Calculated properties

crystal & space group & functional & result \\
\hline
Ca2Cd3Zn & R-3m, No. 166 & r²SCAN & net magnetic moment μ 0.00 μB per atom \\
AgCl6Cs2Mn & I4/mmm, No. 139 & r2SCAN+U & net magnetic moment μ 0.40 μB per atom \\
Th2OsCl2 & P-3m1 & r2SCAN+rVV10 & E_form -1.50 eV per atom \\
BaCa4S5 & C2/m, No. 12 & r2SCANh & volume per atom 25.1 Å3/atom \\